First-principles data

[DFT-PBEsol] mercury aluminum bismuth oxide (Hg₂AlBiO₆) in R3: stiffness matrix element C33 = 126.8 GPa, stiffness matrix element C44 = 2.14 GPa, Poisson's ratio from the Hill-averaged bulk and shear moduli = 0.425
[DFT-PBEsol] HfIrGe2 in P4/nmm: stiffness matrix element C33 = 239.1 GPa, stiffness matrix element C44 = 83.73 GPa, Poisson's ratio from the Hill-averaged bulk and shear moduli = 0.262, isotropic aggregate V_P = 4.501 km s⁻¹, transverse wave speed c_T in a polycrystalline solid = 2.555 km s⁻¹, elastic-constant Debye temperature T_D = 331.1 K
[DFT-PBEsol] Ta₆WPt intermetallic in I4/mmm: stiffness matrix element C33 = 311.9 GPa, stiffness matrix element C44 = 117.0 GPa, Poisson's ratio from the Hill-averaged bulk and shear moduli = 0.327, isotropic aggregate V_P = 4.495 km s⁻¹, transverse wave speed c_T in a polycrystalline solid = 2.278 km s⁻¹, elastic-constant Debye temperature T_D = 295.7 K
[DFT-HSE06] Ta₂Mo intermetallic in P3̄m1: stiffness matrix element C33 = 273.5 GPa, stiffness matrix element C44 = 67.82 GPa, Poisson's ratio from the Hill-averaged bulk and shear moduli = 0.407, isotropic aggregate V_P = 4.427 km s⁻¹, transverse wave speed c_T in a polycrystalline solid = 1.751 km s⁻¹, elastic-constant Debye temperature T_D = 229.6 K
[DFT-PBEsol] PdCu6Ge in P-6m2: stiffness matrix element C33 = 266.1 GPa, stiffness matrix element C44 = 44.49 GPa, Poisson's ratio from the Hill-averaged bulk and shear moduli = 0.360, isotropic aggregate V_P = 4.923 km s⁻¹, transverse wave speed c_T in a polycrystalline solid = 2.303 km s⁻¹, elastic-constant Debye temperature T_D = 335.3 K
[DFT-HSE06] TaPd₆Sn intermetallic in P4/mmm: stiffness matrix element C33 = 259.4 GPa, stiffness matrix element C44 = 83.02 GPa, Poisson's ratio from the Hill-averaged bulk and shear moduli = 0.318, isotropic aggregate V_P = 4.817 km s⁻¹, transverse wave speed c_T in a polycrystalline solid = 2.488 km s⁻¹, elastic-constant Debye temperature T_D = 332.1 K
[DFT-PBEsol] ordered Mg₀.₇₅Zn₀.₂₅S₀.₇₅Te₀.₂₅ in R3m: stiffness matrix element C33 = 88.18 GPa, stiffness matrix element C44 = 15.72 GPa, Poisson's ratio from the Hill-averaged bulk and shear moduli = 0.350, isotropic aggregate V_P = 5.019 km s⁻¹, transverse wave speed c_T in a polycrystalline solid = 2.413 km s⁻¹, elastic-constant Debye temperature T_D = 280.1 K
[DFT-PBEsol] ScPdCuGe2 in I-4m2: stiffness matrix element C33 = 216.4 GPa, stiffness matrix element C44 = 43.17 GPa, Poisson's ratio from the Hill-averaged bulk and shear moduli = 0.356, isotropic aggregate V_P = 4.898 km s⁻¹, transverse wave speed c_T in a polycrystalline solid = 2.313 km s⁻¹, elastic-constant Debye temperature T_D = 306.8 K
[optPBE-vdW] barium titanium nitride (BaTiN₂) in P4/nmm: stiffness matrix element C33 = 132.2 GPa, stiffness matrix element C44 = 35.94 GPa, Poisson's ratio from the Hill-averaged bulk and shear moduli = 0.305, isotropic aggregate V_P = 5.554 km s⁻¹, transverse wave speed c_T in a polycrystalline solid = 2.942 km s⁻¹, elastic-constant Debye temperature T_D = 386.8 K
[rVV10] Al4Se3SCl4 in P3m1: stiffness matrix element C33 = 33.99 GPa, stiffness matrix element C44 = 5.44 GPa, highest Gamma-point phonon wavenumber of the calculated cell = 543.1 cm^-1, mixing energy relative to AlSCl and AlSeCl in the P3m1 structure = 2.222 meV per atom, Poisson's ratio from the Hill-averaged bulk and shear moduli = 0.281
[DFT-PBEsol] KBaSeBr in P4/mmm: stiffness matrix element C33 = 58.31 GPa, stiffness matrix element C44 = 8.89 GPa, Poisson's ratio from the Hill-averaged bulk and shear moduli = 0.269, isotropic aggregate V_P = 3.489 km s⁻¹, transverse wave speed c_T in a polycrystalline solid = 1.962 km s⁻¹, elastic-constant Debye temperature T_D = 198.9 K
[BEEF-vdW] Ca3MgCu2 in P4/mmm: stiffness matrix element C33 = 36.50 GPa, stiffness matrix element C44 = 15.92 GPa, Poisson's ratio from the Hill-averaged bulk and shear moduli = 0.293, isotropic aggregate V_P = 4.038 km s⁻¹, transverse wave speed c_T in a polycrystalline solid = 2.184 km s⁻¹, elastic-constant Debye temperature T_D = 244.5 K
[DFT-HSE06] HfPtPd₂ intermetallic in P4/mmm: stiffness matrix element C33 = 320.6 GPa, stiffness matrix element C44 = 119.4 GPa, Poisson's ratio from the Hill-averaged bulk and shear moduli = 0.287, isotropic aggregate V_P = 4.779 km s⁻¹, transverse wave speed c_T in a polycrystalline solid = 2.613 km s⁻¹, elastic-constant Debye temperature T_D = 345.4 K
[optB88-vdW] Ge2S2SeTe in P3m1: stiffness matrix element C33 = 39.56 GPa, stiffness matrix element C44 = 7.61 GPa, Poisson's ratio from the Hill-averaged bulk and shear moduli = 0.340
[DFT-HSE06] Zr₃PtCu₂Al₃ intermetallic in P6̄2m: stiffness matrix element C33 = 215.0 GPa, stiffness matrix element C44 = 108.4 GPa, Poisson's ratio from the Hill-averaged bulk and shear moduli = 0.259, isotropic aggregate V_P = 5.791 km s⁻¹, transverse wave speed c_T in a polycrystalline solid = 3.303 km s⁻¹, elastic-constant Debye temperature T_D = 425.4 K
[DFT-PBEsol] hafnium copper hydride (Hf₂CuH₂) in I4/mmm: stiffness matrix element C33 = 202.9 GPa, stiffness matrix element C44 = 66.27 GPa, direction-averaged Drude plasma frequency = 4.312 eV, unscreened plasma energy in the basal plane = 4.468 eV, c-axis Drude plasma frequency = 3.981 eV, orientationally averaged ρλ figure of merit = 9.890 10⁻¹⁶ Ω m²
[DFT-PBEsol] Sc3Sb2 in R-3m: stiffness matrix element C33 = 115.9 GPa, stiffness matrix element C44 = 38.98 GPa, Poisson's ratio from the Hill-averaged bulk and shear moduli = 0.277, isotropic aggregate V_P = 4.462 km s⁻¹, transverse wave speed c_T in a polycrystalline solid = 2.477 km s⁻¹, elastic-constant Debye temperature T_D = 281.5 K
[DFT-PBEsol] strontium bismuth zirconium oxide (SrBi₂ZrO₆) in R3: stiffness matrix element C33 = 97.65 GPa, stiffness matrix element C44 = 29.51 GPa, Poisson's ratio from the Hill-averaged bulk and shear moduli = 0.400, isotropic aggregate V_P = 3.917 km s⁻¹
[DFT-PBEsol] Ta₂CO in P3̄m1: stiffness matrix element C33 = 574.3 GPa, stiffness matrix element C44 = 154.7 GPa, Poisson's ratio from the Hill-averaged bulk and shear moduli = 0.269, isotropic aggregate V_P = 5.812 km s⁻¹, transverse wave speed c_T in a polycrystalline solid = 3.269 km s⁻¹, elastic-constant Debye temperature T_D = 485.2 K
[DFT-PBEsol] BaSr2SnN in P4/mmm: stiffness matrix element C33 = 55.76 GPa, stiffness matrix element C44 = 28.49 GPa, direction-averaged Drude plasma frequency = 3.144 eV, unscreened plasma energy in the basal plane = 2.724 eV, c-axis Drude plasma frequency = 3.849 eV, orientationally averaged ρλ figure of merit = 18.36 10⁻¹⁶ Ω m²
[DFT-PBEsol] Mg₃Sc₄Zr intermetallic in P4/mmm: stiffness matrix element C33 = 64.51 GPa, stiffness matrix element C44 = 54.17 GPa, Poisson's ratio from the Hill-averaged bulk and shear moduli = 0.274, isotropic aggregate V_P = 5.469 km s⁻¹, transverse wave speed c_T in a polycrystalline solid = 3.051 km s⁻¹, elastic-constant Debye temperature T_D = 356.5 K
[optB88-vdW] HfZrSe2Te2 in P-3m1: stiffness matrix element C33 = 38.90 GPa, stiffness matrix element C44 = 11.08 GPa, Poisson's ratio from the Hill-averaged bulk and shear moduli = 0.235
[DFT-PBEsol] SrPt3P in I4mm: stiffness matrix element C33 = 250.5 GPa, stiffness matrix element C44 = 63.69 GPa, direction-averaged Drude plasma frequency = 3.771 eV, unscreened plasma energy in the basal plane = 3.368 eV, c-axis Drude plasma frequency = 4.470 eV, orientationally averaged ρλ figure of merit = 12.73 10⁻¹⁶ Ω m²
[DFT-PBEsol] barium indium oxide (Ba₃In₄O₉) in R3: stiffness matrix element C33 = 219.2 GPa, stiffness matrix element C44 = 29.59 GPa, Poisson's ratio from the Hill-averaged bulk and shear moduli = 0.327, isotropic aggregate V_P = 5.059 km s⁻¹, transverse wave speed c_T in a polycrystalline solid = 2.564 km s⁻¹, elastic-constant Debye temperature T_D = 344.7 K
[PBEsol0] Ba₄N₂FBr in R3̄m: stiffness matrix element C33 = 79.91 GPa, stiffness matrix element C44 = 23.60 GPa, Poisson's ratio from the Hill-averaged bulk and shear moduli = 0.300, isotropic aggregate V_P = 3.791 km s⁻¹, transverse wave speed c_T in a polycrystalline solid = 2.027 km s⁻¹, elastic-constant Debye temperature T_D = 230.4 K
[DFT-PBEsol] LaCuO2 in P63/mmc: stiffness matrix element C33 = 207.7 GPa, stiffness matrix element C44 = 9.98 GPa, Poisson's ratio from the Hill-averaged bulk and shear moduli = 0.391
[HSE06+D3(BJ)] HfNbSe₂Te₂ in P3̄m1: stiffness matrix element C33 = 75.92 GPa, stiffness matrix element C44 = 33.47 GPa, Poisson's ratio from the Hill-averaged bulk and shear moduli = 0.196
[DFT-HSE06] PtPbAsO6 in P312: stiffness matrix element C33 = 139.2 GPa, stiffness matrix element C44 = 57.97 GPa, Poisson's ratio from the Hill-averaged bulk and shear moduli = 0.288, isotropic aggregate V_P = 5.087 km s⁻¹, transverse wave speed c_T in a polycrystalline solid = 2.775 km s⁻¹, elastic-constant Debye temperature T_D = 399.4 K
[DFT-HSE06] TiPtIn in P63/mmc: stiffness matrix element C33 = 261.4 GPa, stiffness matrix element C44 = 13.25 GPa, Poisson's ratio from the Hill-averaged bulk and shear moduli = 0.402
[CAM-B3LYP] AcAgOS in P4/nmm: stiffness matrix element C33 = 88.18 GPa, stiffness matrix element C44 = 26.59 GPa, Poisson's ratio from the Hill-averaged bulk and shear moduli = 0.294, isotropic aggregate V_P = 3.871 km s⁻¹, transverse wave speed c_T in a polycrystalline solid = 2.092 km s⁻¹, elastic-constant Debye temperature T_D = 253.3 K
[DFT-PBEsol] CaMgS₂O₈ in R3̄: stiffness matrix element C33 = 91.36 GPa, stiffness matrix element C44 = 36.24 GPa, Poisson's ratio from the Hill-averaged bulk and shear moduli = 0.270, isotropic aggregate V_P = 5.971 km s⁻¹, transverse wave speed c_T in a polycrystalline solid = 3.349 km s⁻¹, elastic-constant Debye temperature T_D = 497.6 K
[DFT-HSE06] VIrNi in P63/mmc: stiffness matrix element C33 = 602.5 GPa, stiffness matrix element C44 = 92.99 GPa, Poisson's ratio from the Hill-averaged bulk and shear moduli = 0.321, isotropic aggregate V_P = 5.804 km s⁻¹, transverse wave speed c_T in a polycrystalline solid = 2.980 km s⁻¹, elastic-constant Debye temperature T_D = 430.0 K